Computed values

Calculations on Ca2Li3 (space group P-3m1, no. 164) with DFT-LDA yield a N(E) within ~0.2 eV of EF of 0.892 states/eV per atom.

Calculations on Hf3ZrH8 (space group I4/mmm, no. 139) with PET-OMAD-S (machine-learned potential) yield a formation energy of -0.60 eV atom⁻¹.

With DFT-LDA, we obtain for ZrTe (zirconium monotelluride) (space group P4/nmm, no. 129) (under biaxial strain of -2.4% in the (001) plane) (remark: doubtful) an energy relative to the unstrained structure of 19.73 meV per atom.

Calculations on Sc6AlN7 (space group Immm, no. 71) with HSE12s yield an average volume per atom of 10.8 Å^3/atom.